bare Ir(111) slab, C atom (in C14H17Ru; bonded to 3 C and Ru; one of 2 alike) of the adsorbed product of the step Ru(EtCp)2 → C14H17Ru* + H* (Ru(EtCp)2 dissociates at a C-H bond of an ethyl's CH3), coverage = 0.98/nm2 by RPBE ΔSCF on r2SCAN+rVV10 geometries (remark: its lab check passed, but had no case like this; the product may have lower forms) => C 1s binding energy (referenced to the Fermi level, calibrated to one measured line) 284.49 eV
O/TiN(111) (1 ML in bulk-continuation N sites, 1/3 of the O present as OH), C atom (in C6H19N2Si, which has no bond to the surface; bonded to 3 H and N; C-N 1.49 Å; one of 3 alike) of reacted SiMe2(NMe2)2 (turned into C6H19N2Si (with H from the slab, with no bond to the surface)), coverage = 1.08/nm2 by RPBE ΔSCF on r2SCAN+rVV10 geometries (remark: its lab check passed, but had no case like this; an idealized termination; other products may be lower; the hole is probably overscreened in this small cell; a charge-transfer final state, so the main line may lie higher) => C 1s binding energy (referenced to the Fermi level, calibrated to one measured line) 287.40 eV